DFT results

When hexagonal GdPd2Al3 (P6/mmm, #191) is calculated with PBEsol, the net magnetic moment is 1.18 μB/atom. We ran HSE06 on Ti2ZrMoS8 (P2/m) (-2.25% uniaxial strain along [100], other dimensions held) and found that its net magnetic moment is 0.17 μB/atom. We ran PBEsol on orthorhombic Ba2Cr4As4N (Pmmm, #47) (ferromagnetically ordered) and found that its net magnetic moment is 0.68 μB/atom. We ran r2SCAN on tetragonal NbMoPt6 (P4/mmm, #123) ((001) plane strained biaxially by -0.5%) and found that its net magnetic moment is 0.38 μB/atom.